First-principles data

At the GGA-PBEsol level, the Fe$_{\mathrm{Pt}}$ defect (next to 3 Mg, 5 Pd and 4 Pt) in Mg$_{2}$Pt$_{3}$Pd$_{2}$ [C2/m] (site fraction 1/12) shows a lattice constant a of 8.547 Å, a lattice constant b of 3.987 Å, a lattice constant c of 6.274 Å, a mean distance from the doped site to its 12 nearest neighbours of 2.733 Å and a change in volume per atom of -0.606 %.
According to r²SCAN, the Zn$_{\mathrm{Mg}}$ defect in MgIn$_{8}$ [I4/mmm] (site fraction 1/4) has a lattice constant a of 9.625 Å, a lattice constant c of 4.934 Å, a mean distance from the doped site to its 12 nearest neighbours of 3.240 Å and a change in volume per atom of -0.514 %.
At the r²SCAN level, Ge$_{7}$S$_{2}$Se$_{2}$Te$_{3}$ [Cm] shows a lattice constant a of 7.700 Å, a lattice constant b of 4.009 Å and a lattice constant c of 23.00 Å.
According to r²SCAN, Ta$_{2}$W$_{3}$ [P4/mmm] has a lattice constant a of 3.212 Å and a lattice constant c of 16.08 Å.
At the r²SCAN level, Y2Pd3AgAl4 [P-4m2] shows a lattice constant a of 4.188 Å and a lattice constant c of 10.67 Å.
According to GGA-PBEsol, P substituting for S in GdTlS2 [R-3m] (12.5% P) has a lattice constant a of 4.017 Å, a lattice constant c of 21.73 Å, a mean distance from the doped site to its 3 nearest neighbours of 2.819 Å and a change in volume per atom of -0.984 %.
At the GGA-PBEsol level, Hf substituting for Ti (16-fold site) in Ti4Ni2O [Fd-3m] (1 in 16) shows a lattice constant a of 11.23 Å, a mean distance from the doped site to its 2 nearest neighbours of 2.165 Å and a change in volume per atom of 1.433 %.
At the r²SCAN level, the Ag$_{\mathrm{In}}$ defect in Ca$_{5}$In [P4/mmm] (site fraction 1/4) (remark: doubtful: the k-mesh, or the interpolation on it, may be too coarse) shows a lattice constant a of 3.857 Å, a lattice constant c of 15.25 Å and a mean distance from the doped site to its 8 nearest neighbours of 3.260 Å.
At the GGA-PBEsol level, Pb substituting for Sn in MgSnBi2 [I-42d] (25% Pb) shows a lattice constant a of 6.742 Å, a lattice constant c of 13.27 Å, a mean distance from the doped site to its 4 nearest neighbours of 2.986 Å and a change in volume per atom of 1.095 %.
According to r²SCAN, Pd$_{8}$Sn$_{3}$ [C2/m] has a lattice constant a of 8.613 Å, a lattice constant b of 4.042 Å, a lattice constant c of 10.76 Å, a density of 11.22 g/cm³, a mean distance to the nearest neighbour of 2.746 Å and a β of the conventional cell of 107.5 °.
At the r²SCAN level, the Fe$_{\mathrm{Al}}$ defect in β1-Cu$_{3}$Al (site fraction 1/8) shows a lattice constant a of 5.776 Å, a mean distance from the doped site to its 8 nearest neighbours of 2.487 Å and a change in volume per atom of -0.299 %.
At the r2SCAN+rVV10 level, Ta$_{3}$MoVSe$_{10}$ [R3m] shows a lattice constant a of 3.406 Å and a lattice constant c of 96.67 Å.
According to r²SCAN, Rb6Ag3Cr3Se2Cl16 [P1] (far pair) (remark: doubtful) has a lattice constant a of 7.062 Å, a lattice constant b of 7.157 Å, a lattice constant c of 17.89 Å and a shortest distance between the two Se atoms of 4.740 Å.
When PrCu2Si2 (I4/mmm) is measured, a = 4.085, c = 9.931 Å (ThCr2Si2 type, powder, 300 K, X-ray diffraction). According to GGA-PBEsol, PrCu2Si2 [I4/mmm] has a lattice constant a of 4.010 Å, a lattice constant c of 9.866 Å, a density of 6.787 g/cm³, a mean distance to the nearest neighbour of 2.515 Å and a shortest distance between two atoms of 2.371 Å.
At the r²SCAN level, Zr$_{2}$NbCN$_{2}$ [P-3m1] shows a lattice constant a of 3.237 Å, a lattice constant c of 7.871 Å, a density of 7.334 g/cm³, a mean distance to the nearest neighbour of 2.272 Å and a shortest distance between two atoms of 2.239 Å.
According to r²SCAN, Ti$_{5}$MoCo$_{4}$ [P4/mmm] has a lattice constant a of 3.030 Å and a lattice constant c of 14.65 Å.